DFT results

amorphous InGaZnO4, O atom (bonded to 1 In, 2 Ga and 1 Zn; 2.49 Å from the defect) at an O vacancy holding one H (charge -1; as H on metal; the missing O was bonded to 2 Ga and 1 Zn; nearest metals In at 2.0 Å, In at 2.1 Å, In at 2.4 Å, Ga at 2.8 Å and Ga at 3.5 Å) by r²SCAN (remark: such values missed their lab check; a learned potential made the glass; it may ionize in a larger cell; metals trap two of the electrons, and in HSE06 such forms are almost never as stable as charge +1) => C_Q (e²qQ/h) of ¹⁷O 1.62 MHz, η_Q 0.64